Calculated properties

formula & space group & method & average Tm Bader charge [e] & average Mo Bader charge [e] & average C Bader charge [e] \\
\hline
Mo$_{2}$Tm$_{2}$C$_{3}$ & #12 & r2SCAN & 1.67 & 0.90 & -1.72 \\